DFT results

Calculations on an In atom (bonded to 4 O and 1 H; to 5 O without the defect; 1.91 Å from the defect) at an O vacancy holding two H (charge 0; as two H on metals; the missing O was bonded to 2 In, 1 Ga and 1 Zn; nearest metals Ga at 1.7 Å, Zn at 2.0 Å, In at 2.2 Å, In at 2.6 Å and Zn at 3.3 Å) in amorphous InGaZnO4 (cooled at 3 K/ps) with LAK on r2SCAN geometries (remark: such values missed their lab check, which had only other elements; a learned potential made the glass) yield a quadrupole coupling C_Q of ¹¹⁵In of 366 MHz.